First-principles data

Compound & Space group & System & Theory & Result \\
\hline
TiRuRhGe & F-43m & - & HSE06 & density of states within about 0.2 eV of the Fermi level 0.925 states/eV per atom; mean Fermi velocity 2.231 10⁵ m/s \\
CoZn₃ & I4/mmm, tetragonal & - & LDA & density of states within about 0.2 eV of the Fermi level 0.557 states/eV per atom; mean Fermi velocity 3.643 10⁵ m/s \\
BaCa₂LaIr & P4/mmm, tetragonal & constrained to the BaCa₂LaNi lattice & optB88-vdW & density of states within about 0.2 eV of the Fermi level 0.842 states/eV per atom \\
WAl₂Cu & P4/mmm, tetragonal & - & PBEsol & density of states within about 0.2 eV of the Fermi level 0.483 states/eV per atom; mean Fermi velocity 5.904 10⁵ m/s; shear modulus (Hill average) 58.35 GPa; Young's modulus (Hill average) 156.6 GPa; elastic constant C11 302.9 GPa; elastic constant C12 95.83 GPa \\
3R-TaSe₂ & - & shear strain of +4.5% between the [11̄00] and [112̄0] directions & r²SCAN & density of states within about 0.2 eV of the Fermi level 0.751 states/eV per atom; mean Fermi velocity 2.769 10⁵ m/s \\
LaPdZnGe₂ & I4̄m2, tetragonal & -1% equibiaxial strain in (110) & PBEsol & density of states within about 0.2 eV of the Fermi level 0.250 states/eV per atom; energy relative to the unstrained cell 2.090 meV/atom; mean in-plane stress, positive in tension -1.800 GPa \\
SrLaCu₂As₂ & P3̄m1, trigonal & - & vdW-DF3-opt2 & density of states within about 0.2 eV of the Fermi level 0.341 states/eV per atom \\
CuAl₂ & Cmmm, orthorhombic & - & PBEsol & density of states within about 0.2 eV of the Fermi level 0.354 states/eV per atom; Drude plasma energy (mean over directions) 9.795 eV; resistivity times mean free path, ρλ (mean over directions) 6.410 10⁻¹⁶ Ω m² \\
In₃AlN₃Sb & Pmm2, orthorhombic & - & HSE06 & density of states within about 0.2 eV of the Fermi level 0.102 states/eV per atom; shear modulus (Hill average) 43.21 GPa; Young's modulus (Hill average) 114.2 GPa; Poisson's ratio (Hill average) 0.322; longitudinal speed of sound in a polycrystal 5.136 km/s; transverse speed of sound in a polycrystal 2.633 km/s \\
TiNbRu₆ & P4/mmm, tetragonal & - & HSE06 & density of states within about 0.2 eV of the Fermi level 0.903 states/eV per atom \\
PtAl3 & P-3m1 & - & PBEsol & density of states within about 0.2 eV of the Fermi level 0.352 states/eV per atom; mean Fermi velocity 7.079 10⁵ m/s; Drude plasma energy (mean over directions) 6.858 eV; Drude plasma energy (in the basal plane) 7.100 eV; resistivity times mean free path, ρλ (mean over directions) 9.764 10⁻¹⁶ Ω m²; resistivity times mean free path, ρλ (in the basal plane) 9.581 10⁻¹⁶ Ω m² \\
ZrNb₂CN₂ & Imm2, orthorhombic & - & LDA & density of states within about 0.2 eV of the Fermi level 0.331 states/eV per atom \\
HfSnS₂ & R3̄m, rhombohedral & - & r²SCAN & density of states within about 0.2 eV of the Fermi level 0.446 states/eV per atom; mean Fermi velocity 6.895 10⁵ m/s; Drude plasma energy (mean over directions) 5.262 eV; Drude plasma energy (in the basal plane) 5.942 eV; Drude plasma energy (along c) 3.530 eV; resistivity times mean free path, ρλ (mean over directions) 13.86 10⁻¹⁶ Ω m² \\
Ti4Cr & I4/m & +3% biaxial strain in the (001) plane, other dimensions held & BLYP & density of states within about 0.2 eV of the Fermi level 1.458 states/eV per atom; energy relative to the unstrained cell 21.24 meV/atom; mean in-plane stress, positive in tension 6.386 GPa \\
Ca2AuCu3 & Cm & - & BEEF-vdW & density of states within about 0.2 eV of the Fermi level 0.371 states/eV per atom \\
BeCdPb2Bi4 & I-4 & - & HSE06 & density of states within about 0.2 eV of the Fermi level 0.127 states/eV per atom \\
Bi2Te3-type In₂Te₃ & - & - & AM05+SOC & density of states within about 0.2 eV of the Fermi level 0.318 states/eV per atom \\
ZrWN & Imma, orthorhombic & - & BEEF-vdW & density of states within about 0.2 eV of the Fermi level 0.439 states/eV per atom \\
RbRaF₆ & Pm3̄, cubic & +2% uniaxial strain parallel to [001] & r2SCAN+SOC & density of states within about 0.2 eV of the Fermi level 1.324 states/eV per atom; energy relative to the unstrained cell 0.314 meV/atom; uniaxial stress, positive in tension 0.197 GPa \\
CaNiSi₂ & R3m, rhombohedral & - & PBEsol & density of states within about 0.2 eV of the Fermi level 0.377 states/eV per atom; mean Fermi velocity 4.697 10⁵ m/s; shear modulus (Hill average) 47.88 GPa; Young's modulus (Hill average) 121.9 GPa; elastic constant C11 196.6 GPa; elastic constant C12 86.13 GPa \\
B11 TiAu & - & shear strain of +1.12% between the [110] and [001] directions & HSE06 & density of states within about 0.2 eV of the Fermi level 0.395 states/eV per atom; mean Fermi velocity 5.558 10⁵ m/s; energy relative to the unstrained cell 0.614 meV/atom; shear stress 1.108 GPa \\
GeSi₆C & P3m1, trigonal & +1% equibiaxial strain in (0001) & HSE06 & density of states within about 0.2 eV of the Fermi level 0.029 states/eV per atom; energy relative to the unstrained cell 2.590 meV/atom; mean in-plane stress, positive in tension 2.286 GPa \\
LaZn₃ & Pmmn, orthorhombic & - & rev-vdW-DF2 & density of states within about 0.2 eV of the Fermi level 0.731 states/eV per atom \\
Ga₄AlN₄As & R3m, rhombohedral & - & MS-B86bl & density of states within about 0.2 eV of the Fermi level 0.129 states/eV per atom \\
AuAg2Zn & I-4m2 & - & r²SCAN & density of states within about 0.2 eV of the Fermi level 0.265 states/eV per atom; mean Fermi velocity 13.56 10⁵ m/s; Drude plasma energy (mean over directions) 8.928 eV; Drude plasma energy (in the basal plane) 8.721 eV; Drude plasma energy (along c) 9.329 eV; resistivity times mean free path, ρλ (mean over directions) 8.528 10⁻¹⁶ Ω m² \\
Fe₂Co & I4/mmm, tetragonal & at 4 GPa & HSE06 & density of states within about 0.2 eV of the Fermi level 0.258 states/eV per atom; spin polarisation near the Fermi level -12.31 %; largest spin moment on one atom 3.177 μB \\
SnGeSi & P3̄m1, trigonal & +3% equibiaxial strain in (0001) & LDA & density of states within about 0.2 eV of the Fermi level 0.064 states/eV per atom \\
ordered TiS₀.₅Se₀.₅Te & P3m1, trigonal & - & r2SCAN+SOC & density of states within about 0.2 eV of the Fermi level 0.593 states/eV per atom \\
Pt2CuAl2 & P3m1 & on the lattice of Ni2CuAl2 & r²SCAN & density of states within about 0.2 eV of the Fermi level 0.378 states/eV per atom; Drude plasma energy (mean over directions) 6.853 eV; Drude plasma energy (in the basal plane) 7.652 eV; Drude plasma energy (along c) 4.878 eV; resistivity times mean free path, ρλ (mean over directions) 9.126 10⁻¹⁶ Ω m²; resistivity times mean free path, ρλ (in the basal plane) 7.616 10⁻¹⁶ Ω m² \\
Pd₂CuAl & P4/mmm, tetragonal & - & r²SCAN & density of states within about 0.2 eV of the Fermi level 0.192 states/eV per atom; mean Fermi velocity 7.236 10⁵ m/s; Drude plasma energy (mean over directions) 4.927 eV; Drude plasma energy (in the basal plane) 4.294 eV; Drude plasma energy (along c) 5.995 eV; resistivity times mean free path, ρλ (mean over directions) 17.41 10⁻¹⁶ Ω m² \\
CrRh₂ & Cmcm, orthorhombic & - & r2SCAN+rVV10 & density of states within about 0.2 eV of the Fermi level 0.839 states/eV per atom \\
SrMgAg₅ & I4̄m2, tetragonal & +1.5% uniaxial strain parallel to [001] & HSE06 & density of states within about 0.2 eV of the Fermi level 0.376 states/eV per atom; energy relative to the unstrained cell 1.176 meV/atom; uniaxial stress, positive in tension 1.078 GPa \\